{"compound": "amorphous SiO₂ surface with an OH density of 4.1 nm⁻²", "system": "reaction O-H* + HfCp(NMe2)3 → O-Hf(C5H5)(NMe2)2* + HNMe2 (HfCp(NMe2)3 = (cyclopentadienyl)tris(dimethylamido)hafnium) at a full inhibitor layer of 1,3-dimethylimidazol-2-ylidene (bound by IMe + H* → C5H9N2*; 0.7 per nm²), 1.45 nm² supercell, gas pressure 10 Pa", "method": "transition-state theory on HSE06-D3(BJ)//r2SCAN+rVV10", "remark": "not checked against measurements; an unconfirmed saddle; one patch of a glass that a learned potential made; the separated products may be too high; the slab has a lower form; with estimated vibrations", "log10 of the net rate per site in s⁻¹ at 150 °C, ignoring competing reactions": 4.1, "log10 of the net rate per site in s⁻¹ at 250 °C, ignoring competing reactions": 4.1, "log10 of the net rate per site in s⁻¹ at 350 °C, ignoring competing reactions": 4.0}
{"compound": "Sn₄Ir₄Sr₃", "space_group": "I-43m", "system": "r2SCAN-relaxed structure", "method": "DFT-PBEsol", "ballistic conductance per unit area across the (001) plane [×10¹⁵ S/m²]": 0.260, "ballistic conductance per unit area across the (110) plane [×10¹⁵ S/m²]": 0.256, "ballistic conductance per unit area across the (111) plane [×10¹⁵ S/m²]": 0.248}
{"compound": "reaction 3 IrCp(CO)2(g) + 10 SiH3Cl(g) → Ir3Si5(s) + 3 CpH(g) + 5 SiCl2(g) + 6 CO(g) + 27/2 H2(g)", "method": "r2SCAN+rVV10//rev-vdW-DF2", "remark": "this method missed its lab check, putting depositions too far uphill", "electronic reaction energy ΔEr [eV]": 6.02, "Gibbs free energy of reaction at 200 °C and 1 bar partial pressure of each gas [eV]": -3.36, "Gibbs free energy of reaction at 300 °C and 1 bar partial pressure of each gas [eV]": -5.13, "Gibbs free energy of reaction at 400 °C and 1 bar partial pressure of each gas [eV]": -6.91}
{"compound": "loss of one H atom from adsorbed CH₃C(CH)NC(CH₃)NC(CH₂)CH₂ to the Cu(111) surface, leaving CH₃C(C)NC(CH₃)NC(CH₂)CH₂* and H*", "method": "rev-vdW-DF2", "remark": "this method missed its lab check", "forward activation barrier from the adsorbed reactant [eV]": 1.71}
{"compound": "the reaction Ni(iPr-dad)2* → Ni(iPr-dad)* + iPr-dad* on Ni/Si-terminated NiSi(111)", "system": "iPr-dad: 1,4-diisopropyl-1,4-diazabutadiene", "method": "RPBE//rev-vdW-DF2", "remark": "this method puts whole depositions too far uphill; the surface itself rearranges", "surface reaction energy ΔE, each adsorbate in its own cell [eV]": -3.90}
{"compound": "individual Co adatom on Co(0001) with a 25% monolayer coverage of C", "method": "RPBE", "remark": "the same calculation in r2SCAN+rVV10 missed its lab check on metal adatoms; the added element's arrangement is assumed", "Ead, free-atom reference (negative for exothermic adsorption) [eV]": -4.135}
{"compound": "Ta(NH₂)₄⁺ + NH₂ + 2e⁻ channel in electron ionization of gas-phase Ta(NH₂)₅", "method": "B2GP-PLYP-D3(BJ)//ωB97X-D3(BJ)", "remark": "not checked against measurements", "0 K thermochemical threshold energy [eV]": 8.56}
{"compound": "gas-phase reaction BCl2(OiPr) → BCl(OiPr) + Cl", "method": "r2SCAN-D4//PBE0-D3(BJ)", "remark": "not checked against measurements", "BDE at 298 K [kJ mol⁻¹]": 488.5}
{"compound": "the gas-phase dissociative electron attachment e⁻ + GeMe3(NMe2) → GeMe2(NMe2)⁻ + CH3", "method": "B2GP-PLYP-D3(BJ)//ωB97X-D3(BJ)", "remark": "not checked against measurements", "0 K thermochemical threshold energy [eV]": 2.00}
{"compound": "anatase-phase TiO₂ with 1 Sr substituted for Ti and 1 O atom removed in a cell of 12 formula units", "system": "lowest in energy of the arrangements tried, cell shape and volume relaxed, space group P1, parent anatase cell axes with a ≤ b", "method": "r2SCAN+rVV10", "remark": "not checked against measurements; the anatase cell is partly reconstructed; includes local shifts around the defects", "avg. Ti polar shift ∥ a [Å]": 0.047, "average polar shift of Ti in the b direction [Å]": 0.004, "c component of the average Ti polar displacement [Å]": 0.038, "ionic dipole moment per unit volume from formal charges [μC/cm²]": 12.7}
{"compound": "gaseous CoI(CO)", "system": "name: carbonyliodocobalt", "method": "ωB97M-V//ωB97X-D3(BJ)", "remark": "not checked against measurements; the double hybrid and the other functionals disagree", "first vertical ionization energy [eV]": 8.56}
{"compound": "the gas-phase protolysis CoCp2 + HCl → CoCpCl + CpH", "method": "ωB97X-D3(BJ)", "length of the reacting Co–C bond in the first reactant [Å]": 2.08, "MBO(Co–C) for the reacting bond in the first reactant": 2.18, "q(Co) (Hirshfeld, reactant 1) [e]": 0.12, "separation between the H and Cl atoms of the second reactant's reacting bond [Å]": 1.28, "Mayer bond order (MBO) of the reactive H–Cl bond in the second reactant": 0.99}
{"compound": "4H-silicon carbide", "system": "defect pair of an aluminum substitutional on silicon and an interstitial hydrogen atom, 4H polytype, charge 0, Cs symmetry, local vibrational mode: the highest of 4, mainly a stretch of C-H", "method": "RPBE at r2SCAN's lattice", "remark": "rough, as the stretch pulls hard on its neighbours", "harm. freq. [1/cm]": 2800}
{"compound": "O_i in amorphous InGaZnO₄ with a low mass density of 5.24 g/cm³", "system": "local structure when q = 0: peroxide unit, one O bound to Ga/In at 1.86/2.18 Å, the other to Zn/In at 2.02/2.18 Å", "method": "HSE06 (relaxed in HSE06)", "remark": "a learned potential made the glass; not checked against measurements, and a related check on crystals missed; one site in one model", "effective U parameter (correlation energy) [eV]": -0.78}
{"compound": "Ti(NMe2)4 adsorbed on bare Ti(0001)", "system": "adsorbed without dissociation, 0.84/nm²", "method": "vdW-DF2", "remark": "at best metastable, as a reacted form is lower in r2SCAN+rVV10", "length of the shortest adsorbate-to-surface N-Ti bond [Å]": 2.20}
{"compound": "CH₃C* ⟶ CH₂C* + H* at the Si-terminated (011) facet of PtSi (lattice constants b < a < c)", "method": "optB88-vdW//rev-vdW-DF2", "remark": "the same calculation in rev-vdW-DF2 missed its lab check; the surface itself rearranges", "forward activation barrier from the adsorbed reactant [eV]": 0.98}